Compound & Space group & Case & Functional & Remark & Result & measured \\
\hline
amorphous In-Ga-Zn oxide (In:Ga:Zn = 2:1:1) & - & O atom (bonded to 1 In and 2 Ga; 3.57 Å from the defect) at an O vacancy holding one H (charge +1; as H on metal; the missing O was bonded to 1 In, 1 Ga and 2 Zn; nearest metals In at 1.9 Å, Zn at 2.0 Å, Zn at 2.1 Å, Ga at 2.2 Å and Ga at 3.6 Å) & DFT (r2SCAN) & such values missed their lab check; a learned potential made the glass & oxygen-17 quadrupolar coupling C_Q 3.97 MHz; electric field gradient asymmetry parameter 0.72 & - \\
gas-phase dissociation Cu(nacnac)(PH3) → Cu(PH3) + nacnac & - & nacnac: N,N'-dimethyl-2,4-pentanediiminato & B2GP-PLYP-D3(BJ)//ωB97X-D3(BJ) & not checked against measurements; spin-contaminated & 0 K bond dissociation energy 4.57 eV & - \\
electron ionization of gaseous Mo(CO)(NO) with neutral loss of Mo(CO) to leave NO⁺ and 2 free electrons & - & - & r2SCAN-D4//ωB97X-D3(BJ) & not checked against measurements; a ground state's spin is unsure & thermodynamic threshold (T = 0 K) 12.84 eV & - \\
process GeFCl$_{2}$(g) + e⁻ → GeCl$_{2}$(g) + F⁺(g) + 2e⁻ & - & - & B2GP-PLYP-D3(BJ)//ωB97X-D3(BJ) & not checked against measurements & thermodynamic threshold (T = 0 K) 20.52 eV & - \\
Zr$_{2}$Al$_{2}$O$_{7}$ with an amorphous structure & - & one He atom, transition state for passage through the bottleneck of one cell (ring of 1 Al, 3 Zr and 4 O), centred 1.63 Å from the nearest atom of the undeformed glass, tightest contact He to O at 1.90 Å & r2SCAN+rVV10 & a learned potential made the glass & atoms-in-molecules (AIM) charge on helium -0.05 e; maximum displacement magnitude among the glass matrix atoms 0.33 Å; deformation energy of the glass 0.53 eV & - \\
amorphous hydrogenated silicon carbonitride (a-SiCN:H) containing 39 at.% hydrogen (Si$_{36}$N$_{22}$C$_{28}$H$_{54}$ model) & - & one HCl molecule & transition-state theory on r2SCAN on r2SCAN+rVV10 geometries & not checked against measurements; the glass is a bond-switching model; may hold only below about 10^4 Pa; for the intact gas, which may also react with the glass; uncertain by an order of magnitude or more; a real film may be far more permeable; in some cells what the saddle joins is unconfirmed, or the top is approximate, as no saddle converged, or the gas reacts beyond the saddle, or one of the path's saddles is unconfirmed, so the barrier may be too low & lg P at 25 °C (permeability P in mol/(m·s·Pa), dilute permeant, median over 5 cells) -31.5 & - \\
amorphous SiO$_{2}$ with a surface OH density of 4.1 nm⁻² & - & C atom (bonded to 3 H and N; one of 8 alike) of intact adsorbed Zr(NMe2)4, surface coverage 0.69 nm⁻² & r2SCAN ΔSCF on r2SCAN+rVV10 geometries & its lab check passed, but had no case like this; one small patch, and a learned potential made the glass; the surface is metastable, as it has a lower form; at best metastable, as a reacted form is lower & BE(C 1s) relative to E$_{vac}$ of the surface prior to adsorption (single-line experimental calibration) 290.72 eV & - \\
W & Im$\bar{3}$m & under [111] uniaxial compressive stress & DFT (r2SCAN) & past the first instability in r2SCAN & (V − V$_{0}$)/V$_{0}$ at 18% strain in compression -8.6 %; (V − V$_{0}$)/V$_{0}$ at 20% strain in compression -9.2 %; (V − V$_{0}$)/V$_{0}$ at 22% strain in compression -9.4 %; (V − V$_{0}$)/V$_{0}$ at 24% strain in compression -10.1 %; (V − V$_{0}$)/V$_{0}$ at 26% strain in compression -11.0 %; (V − V$_{0}$)/V$_{0}$ at 28% strain in compression -11.5 % & - \\
α-Ga$_{2}$O$_{3}$ & R$\bar{3}$c & mean over all directions & PBEsol (partly with r2SCAN force constants) + Boltzmann transport (3- and 4-phonon and isotope scattering) & not checked against measurements & lattice thermal conductivity κ$_{L}$ at 200 K 26.3 W/m-K; lattice thermal conductivity κ$_{L}$ at 300 K 15.3 W/m-K; lattice thermal conductivity κ$_{L}$ at 400 K 10.9 W/m-K; lattice thermal conductivity κ$_{L}$ at 600 K 7.04 W/m-K & Ga2O3 (β, C2/m): thermal conductivity 21 W/(m K) \\
otherwise Cl-passivated Ge(001)-2×1 surface & - & reaction Si2H6(g) → SiH3* + SiH3* (dissociative adsorption) at the two atoms of one dimer (bare Ge and bare Ge), 2.56 nm² slab cell & HSE06-D3(BJ)//r2SCAN+rVV10 & r2SCAN+rVV10 missed its lab check on barriers; the saddle may be that of another motion & E$_{a}$ from the adsorbed state 0.51 eV; transition-state energy relative to the separated reactants -0.58 eV; reverse barrier 1.82 eV; overall activation energy, largest rise from any state to a later one 0.51 eV & - \\
TiSi2 & Fddd & randomly placed interstitial O atoms, 2.9 per 100 lattice sites, atoms at rest, averaged over directions & PBEsol + Kubo-Greenwood & not checked against measurements; the interstitials may not be on their most stable site; another site could change it twofold or more & residual resistivity ρ$_{0}$ 56.8 uOhm cm; residual electrical resistivity normalized by defect concentration 20 μΩ cm per % of sites & - \\
CH$_{3}$NH* → CH$_{3}$N* + H* on Al/Ni-terminated NiAl(110) & - & - & harmonic transition-state theory on rev-vdW-DF2 & this method missed its lab check on barriers & decadic logarithm of the forward rate coefficient in s⁻¹ at 200 °C 6.6; decadic logarithm of the forward rate coefficient in s⁻¹ at 300 °C 7.8; decadic logarithm of the forward rate coefficient in s⁻¹ at 400 °C 8.7; log10 of the reverse rate constant in s⁻¹ at 300 °C, per site at unit coverages 4.3 & - \\
La-doped layered hexagonal AlN (16.7% of cation sites, layers held flat) & - & epitaxially strained to the (0001) plane of the wurtzite phase at -1% biaxial strain, single Al$_{40}$La$_{8}$N$_{48}$ SQS & r2SCAN+rVV10 & - & ECN of Al 3.5; mean Al bond length 1.849 Å; ECN of La 3.6; mean La bond length 2.310 Å; ECN of N 3.0; mean N bond length 1.851 Å & - \\
bare Cu(111) & - & reaction [C2H3O2]* + Ru(dmbd)(CO)3 → [C2H3O2]Ru(dmbd)(CO)2* + CO (Ru(dmbd)(CO)3 = tricarbonyl(2,3-dimethylbutadiene)ruthenium) at a full inhibitor layer of acetic acid (bound by AcOH → C2H3O2* + ½ H2; 6.7 per nm²), 1.48 nm² cell & r2SCAN+rVV10 & an unconfirmed saddle & r‡(Ru–O) for the reacting atoms 2.61 Å; r‡(Ru–C) for the reacting atoms 2.50 Å & - \\
Rh & Fm$\bar{3}$m & substrate-free layer, 0.44 nm thick, parallel to the (111) plane, thickness 2 ML, temperature 300 K, current direction [10$\bar{1}$] & PBEsol on rescaled r2SCAN geometries & not checked against measurements; the relaxation wasn't fully converged & ballistic-limit G/W 12.0 G₀/nm; area-specific ballistic conductance G$_{bal}$/A 2.13 ×10¹⁵ S/m²; ratio of ballistic conductance per cross-sectional area to that of the bulk 0.917; conductivity ratio σ/σ$_{bulk}$ assuming equal, constant relaxation times 0.671 & - \\
reaction Sc(Cp)* + H* → Sc* + CpH* on Sc/Si-terminated ScSi(010) (axes c < a < b) & - & - & harmonic transition-state theory on RPBE//rev-vdW-DF2 & the program warned about an electronic state; the saddle is only one stage's, and another may be higher; DFT didn't follow the whole path & 200 °C forward rate constant per site at unit coverages, log10(k/s⁻¹) -12.0; 300 °C forward rate constant per site at unit coverages, log10(k/s⁻¹) -7.7; 400 °C forward rate constant per site at unit coverages, log10(k/s⁻¹) -4.6; log10 of the reverse rate constant in s⁻¹ at 300 °C, per site at unit coverages 10.4 & - \\
Ru2Al3 & I4/mmm & Ru on Al's site, the 2a Al site & RPBE + dilute-defect thermodynamics & not checked against measurements & E$_{f}$,eff (low T, stoichiometric composition) 1.73 eV & - \\
Pt$_{2}$CuIn & P4/mmm & structure optimized with r2SCAN & r2SCAN + Boltzmann transport with a constant mean free path & this method missed its lab check & ordinary Hall effect (OHE) coefficient in a weak a-axis magnetic field at 295 K (negative for electrons) 1.57 ×10⁻¹⁰ m³/C; low-field ordinary Hall coefficient R$_{H}$ at 295 K for B ∥ c 7.99 ×10⁻¹⁰ m³/C; ordinary Hall coefficient R$_{0}$ in the weak-field limit at 295 K, averaged over directions (negative for electron-like carriers) 3.71 ×10⁻¹⁰ m³/C & - \\
O vacancy in the vicinity of the a-InGaZnO$_{4}$/a-Al$_{2}$O$_{3}$ interface & - & at a depth of 6.6 Å in amorphous InGaZnO$_{4}$ from interface 2, with 2 Ga, 1 In and 1 Zn nearest neighbors & HISS & one site in one model; the glass itself may hold the carrier; includes a wider rearrangement of the stack; not converged with the cell's size; a lower structure may be missing; the same calculation in HSE06 missed its lab check & thermodynamic transition level ε(+2/0) relative to the valence band maximum of amorphous InGaZnO$_{4}$ 3.01 eV & - \\
gas-phase reaction vtms → CH3CHCH2 + Si(CH3)2 & - & vtms: vinyltrimethylsilane, SiC5H12 & r2SCAN-D4//PBE0-D3(BJ) & not checked against measurements & reaction enthalpy at 298 K 274.7 kJ mol⁻¹ & - \\
a-In-Zn-O (cation ratio In:Zn = 1:3) & - & O atom (bonded to 1 In and 3 Zn; 3.02 Å from the defect) at an O vacancy holding two H (charge 0; as two H on metals; the missing O was bonded to 1 In and 3 Zn; nearest metals Zn at 2.1 Å, Zn at 2.1 Å, Zn at 2.3 Å, In at 2.3 Å and Zn at 3.2 Å) & HSE06 on r2SCAN geometries & such values missed their lab check; a learned potential made the glass & oxygen-17 quadrupolar coupling C_Q -1.47 MHz & - \\
polar o-ZrO$_{2}$ with 18.8% of the cations replaced by Ce & - & zero stress, single Zr$_{26}$Ce$_{6}$O$_{64}$ SQS cell, homogeneous polarization switching with polar and spacer layers interchanged & DFT (r2SCAN) & not checked against measurements & ferroelectric switching barrier 14.2 meV per formula unit; ΔE(reversed − initial), same dopant site occupancy 2.0 meV per formula unit; P$_{sp}$ (half the switching charge along c) 41.7 μC/cm² & - \\
SiH$_{2}$SiH$_{2}$ adsorbed on the Co/Si termination of CoSi(100) & - & - & r2SCAN+rVV10//rev-vdW-DF2 & the same calculation in rev-vdW-DF2 missed its lab check; the slab's lower magnetic state isn't used & reaction energy of formation from gaseous SiH$_{4}$ and gaseous H$_{2}$ -2.50 eV & - \\
surface reaction SiHCl$_{3}$_ads → SiHCl$_{2}$_ads + Cl_ads on single-crystal Ru(0001) & - & - & optB88-vdW//rev-vdW-DF2 & the same calculation in rev-vdW-DF2 missed its lab check; it probably has a faster way to split; the saddle is mainly another motion than the bond's breaking; further bonds break past the saddle & reaction barrier measured from the adsorbed reactant 0.24 eV; transition-state energy relative to the gas-phase reactant -0.36 eV & - \\
an isolated pair of neutral Rh and Ta atoms & - & lowest electronic state found, relative to the separate atoms & scalar-relativistic MP2 & not checked against measurements; less sure, as one determinant describes the pair poorly & two-body interaction energy at 0.8 Å separation 629.5 eV & - \\
Ba-doped Sr$_{2}$TiO$_{4}$ (Ruddlesden-Popper phase, 1 Sr replaced per 4 formula units) & - & P4mm space group, no applied stress, a ≤ b in the frame of the ideal RP cell & DFT (LDA) & the same calculation in r2SCAN+rVV10 missed its lab check & frequency of the soft mode polarized along a 121 cm^-1; polar soft-mode frequency ω$_{SM}$ along b 121 cm^-1; ω$_{soft}$ (E ∥ c) 218 cm^-1; fractional soft-mode contribution to ε$_{ion}$ along a 0.46; fractional soft-mode contribution to ε$_{ion}$ along b 0.46; proportion of the ionic dielectric response along c arising from the soft phonon 0.33 & - \\
gaseous RuOF2 & - & 10 Pa in 100 Pa of N2 & unimolecular rate theory on CCSD(T)//PBE0-D3(BJ) & the same calculation in ωB97M-V missed its lab check on main-group rates; the fastest channel needs a change of spin, so may be far slower; a ground state's spin is unsure; the program warned about an electronic state & upper-limit log10 k$_{tot}$ (k$_{tot}$ in s⁻¹), single-step unimolecular dissociation, all channels, 100 °C -42.4; upper-limit log10 k$_{tot}$ (k$_{tot}$ in s⁻¹), single-step unimolecular dissociation, all channels, 200 °C -30.8; upper-limit log10 k$_{tot}$ (k$_{tot}$ in s⁻¹), single-step unimolecular dissociation, all channels, 300 °C -23.3; upper-limit log10 k$_{tot}$ (k$_{tot}$ in s⁻¹), single-step unimolecular dissociation, all channels, 400 °C -18.0 & - \\
Mo(110), with half a layer of O in threefold hollows (2×1) & - & F atom (bonded to H, and to Mo of the surface; donating an H bond to O) of intact adsorbed HF, coverage 0.89 per nm² & PBEsol ΔSCF on r2SCAN+rVV10 geometries & not checked against measurements; at best metastable, as a reacted form is lower & ΔBE(F 1s) vs. F bonded to H in HF(g) (adsorbate-free surface work function Φ added) -3.19 eV & - \\
rock-salt MgO & - & (111) film at 0% biaxial strain, space group Fm-3m, pseudocubic axes a ≤ b ≤ c, single domain at 0 K and fixed strain & DFT (LDA) & not checked against measurements; r2SCAN+rVV10 misses the rise in permittivity seen in real (Be,Mg)O films & mean static relative permittivity 9.42; out-of-plane static dielectric constant 9.42; static ε$_{r}$ (E ∥ a) 9.42; static ε$_{r}$ along b 9.42; zero-frequency relative permittivity for E ∥ c 9.42 & - \\
fcc Ag Σ17[001](410) symmetric tilt GB & - & - & DFT (r2SCAN) & this method missed its lab check & GB energy 0.558 J/m²; excess volume divided by interface area, δV 0.37 Å & - \\
wurtzite InN & P63mc & P on In's site, with the pure elements as reservoirs & rev-vdW-DF2 with HSE06 band edges & an unsure finite-size correction; not checked against measurements & formation energy with the Fermi level at midgap -2.90 eV; thermodynamically stable charge state at E$_{F}$ = E$_{VBM}$ + E$_{g}$/2 2 e & - \\
β-Si$_{3}$N$_{4}$(0001) with respective NH$_{2}$ and NH surface densities of 6.0 and 6.0 nm⁻² & - & reaction N-SiH2(NEt2)* + NH2 → N-SiH(NEt2)* + NH3 (hydrogen abstraction by a radical; following N-H* + SiH2(NEt2)2 → N-SiH2(NEt2)* + HNEt2; the grafted Si is bonded to one NH of the surface), periodic cell with a 1.50 nm² cross section & transition-state theory on HSE06-D3(BJ)//r2SCAN+rVV10 with a CCSD(T) cluster correction & not checked against measurements & log10 of the pseudo-first-order rate constant (s⁻¹) for reaction of a free site with the gas at 1 Torr and 100 °C 3.0; log10 of the pseudo-first-order rate constant (s⁻¹) for reaction of a free site with the gas at 1 Torr and 200 °C 3.1; log10 of the pseudo-first-order rate constant (s⁻¹) for reaction of a free site with the gas at 1 Torr and 300 °C 3.2; log10 of the pseudo-first-order rate constant (s⁻¹) for reaction of a free site with the gas at 1 Torr and 400 °C 3.2; log_10 k(100 °C) for barrier crossing by the adsorbed reactant (k in s⁻¹) 9.3; log_10 k(200 °C) for barrier crossing by the adsorbed reactant (k in s⁻¹) 9.7 & - \\